Simulation summary

compound & system & theory & remark & activation barrier for moving 10 Å from the ground-state site [eV] \\
\hline
extra Na atom in organosilicate glass (SiCOH) with CH2 as a quarter of its bridges & q = +1, mean over supercells & r2SCAN+rVV10 on r2SCAN geometries & not checked against measurements; the glass is a bond-switching model & 0.70 \\